Calculated properties

Crystal & Functional & Remark & Hopping rate per path for step descent at 25 °C [s⁻¹] & Hopping rate per path for step descent at 100 °C [s⁻¹] & Hopping rate per path for step descent at 250 °C [s⁻¹] & Hopping rate per path for step descent at 400 °C [s⁻¹] \\
\hline
a single Cu adatom at an A step (with a square microfacet) of Ag(111) & transition-state theory on PBEsol with r2SCAN+rVV10's prefactor & the same calculation in r2SCAN+rVV10 missed its lab check on barriers & 2000 & 130000 & 1.6e+07 & 2.2e+08 \\
isolated In adatom at the B-type step (triangular microfacet) on Pt(111) & transition-state theory on PBEsol & the same calculation in r2SCAN+rVV10 missed its lab check on barriers & 2.1e+08 & 1.2e+09 & 8.4e+09 & 2.5e+10 \\